DFT results

B1WC gives PbHgSe2 (space group I-42d) (lattice parameters set to CdHgSe2 values) a theoretical band gap of 1.54 eV.
HSE06 hybrid DFT predicts that LaCoIn5 (space group P4/mmm) has a theoretical band gap of 0.00 eV.